Simulation summary

compound; symmetry; system; method; remark; result
Al3CuIn2O8; Cm; -; BLYP; doubtful; "DOS near EF (about ±0.4 eV) 0.110 states/eV per atom; DOS spin polarization near EF -25.32 %"
BiH6In; P4/mmm; P4/mmm ordered phase, 67% dissimilar pairs; DFT-PBEsol; -; "DOS near EF (about ±0.4 eV) 0.120 states/eV per atom; energy relative to the Fm-3m ordering 4.470 meV per atom"
BaCuF4; Cmc21; -; DFT-PBEsol; -; DOS near EF (about ±0.4 eV) 0.344 states/eV per atom
Co2Ni2RuSi10; I4mm; biaxially strained by -2.25% in the (001) plane; DFT-PBE; -; DOS near EF (about ±0.4 eV) 0.282 states/eV per atom
FeLi2O3; C2/m; biaxially strained by +2% in the (001) plane; vdW-DF; -; "DOS near EF (about ±0.4 eV) 0.415 states/eV per atom; maximum local spin moment 1.703 μB"
CNi2SW2; Pmn21; -; DFT-PBEsol; -; DOS near EF (about ±0.4 eV) 0.550 states/eV per atom
NbMoS4; Pmma; at 2 GPa; DFT (LDA); doubtful; DOS near EF (about ±0.4 eV) 0.466 states/eV per atom
CrMo3N4; P63mc; 5 GPa; DFT-r2SCAN; -; DOS near EF (about ±0.4 eV) 0.425 states/eV per atom
Co3RuSi8; C2/m; 10 GPa; DFT (LDA); -; DOS near EF (about ±0.4 eV) 0.395 states/eV per atom
HfN2Ti; P3m1; -; optB86b-vdW; -; DOS near EF (about ±0.4 eV) 0.377 states/eV per atom
C2NbSi; P3m1; P3m1 ordered phase, 12% dissimilar pairs; DFT-PBE; -; "DOS near EF (about ±0.4 eV) 0.253 states/eV per atom; energy relative to the P63mc ordering -147.2 meV per atom"
Co2PdRuSi8; P4/mmm; -; DFT (LDA); -; DOS near EF (about ±0.4 eV) 0.330 states/eV per atom
Sb; Pm-3m; -; DFT (LDA); -; DOS near EF (about ±0.4 eV) 0.501 states/eV per atom
MoN2Ti; P-3m1; -; DFT-PBE; -; "DOS near EF (about ±0.4 eV) 0.364 states/eV per atom; energy relative to the P-6m2 ordering with 12% unlike pairs -23.27 meV per atom"
Ag9InSbSn; P4mm; +2.4% strain applied along the [110] axis; DFT (LDA); -; DOS near EF (about ±0.4 eV) 0.319 states/eV per atom
S4Sn3Te4Ti; C2/m; [100]–[010] shear strain: +1.8%; DFT-PBEsol; -; "DOS near EF (about ±0.4 eV) 0.398 states/eV per atom; strain energy per atom 0.590 meV per atom; shear stress component 0.388 GPa"